Formula, Symmetry, Theory, Result
C10H9AuBrNS, P-1, r2SCAN+rVV10, nearest neighbours (H–C) 1.08 Å; nearest neighbours (C–C) 1.33 Å; nearest neighbours (N–C) 1.34 Å; nearest neighbours (C–S) 1.71 Å; nearest neighbours (Au–C) 1.97 Å; nearest neighbours (Au–Br) 2.42 Å
IOSeU, #160, r2SCAN+rVV10, nearest neighbours (U–O) 2.23 Å; nearest neighbours (U–Se) 2.87 Å; nearest neighbours (O–I) 3.16 Å
C₁₁H₁₀N₂O₅S, #2, r2SCAN+rVV10, nearest neighbours (C–H) 1.08 Å; nearest neighbours (C–O) 1.21 Å; nearest neighbours (C–N) 1.27 Å; nearest neighbours (C–C) 1.38 Å; nearest neighbours (O–S) 1.42 Å
GaW4S8, F-43m, r²SCAN, nearest neighbours (Ga–S) 2.29 Å; nearest neighbours (W–S) 2.35 Å
Mo₂S₄V, #12, r²SCAN, nearest neighbours (Mo–S) 2.37 Å; nearest neighbours (V–S) 2.47 Å
AgGa₄Zn₅, #166, r²SCAN, nearest neighbours (Zn–Ga) 2.67 Å; nearest neighbours (Ag–Zn) 2.73 Å
Ba₂NSbZn, #11, r2SCAN+rVV10, nearest neighbours (Zn–N) 1.90 Å; nearest neighbours (Ba–N) 2.62 Å; nearest neighbours (Zn–Sb) 2.65 Å
Dion–Jacobson layered perovskite O₁₀RbSr₂Ta₃, -, r²SCAN, nearest neighbours (Ta–O) 1.77 Å; nearest neighbours (Sr–O) 2.61 Å; nearest neighbours (Rb–O) 3.16 Å
NTa₈, #136, r²SCAN, nearest neighbours (Ta–N) 2.06 Å; nearest neighbours (Ta–Ta) 2.78 Å
InGe6Se8, R-3, r2SCAN+rVV10, nearest neighbours (Ge–Se) 2.50 Å; nearest neighbours (In–Se) 2.76 Å
CKN, #160, r²SCAN, nearest neighbours (C–N) 1.17 Å; nearest neighbours (K–N) 2.86 Å
CuMnScSi₂, #119, r²SCAN, nearest neighbours (Si–Si) 2.30 Å; nearest neighbours (Cu–Si) 2.38 Å; nearest neighbours (Mn–Si) 2.38 Å; nearest neighbours (Sc–Si) 2.94 Å
CsF₆Fe₂, #62, r2SCAN+U, nearest neighbours (Fe–F) 1.92 Å; nearest neighbours (Cs–F) 3.12 Å
GeSn₃Y₅, #193, r²SCAN, nearest neighbours (Y–Ge) 2.84 Å; nearest neighbours (Y–Sn) 3.18 Å
C₁₇H₁₄BrMnN₂O₄S, #2, r2SCAN+rVV10, nearest neighbours (H–C) 1.08 Å; nearest neighbours (C–O) 1.15 Å; nearest neighbours (N–C) 1.29 Å; nearest neighbours (C–C) 1.38 Å; nearest neighbours (C–S) 1.76 Å; nearest neighbours (Mn–C) 1.77 Å
Ga₄Ru₃Y₂, #69, r²SCAN, nearest neighbours (Ru–Ga) 2.59 Å; nearest neighbours (Y–Ga) 3.11 Å